Simulation summary

YBi3S4Se2 (Pm) by HISS+SOC (remark: doubtful: it includes the strain energy of another functional's geometry) → excess enthalpy over a mechanical mixture of R-3m Bi2S2Se and R-3m Y2S2Se -6.601 meV per atom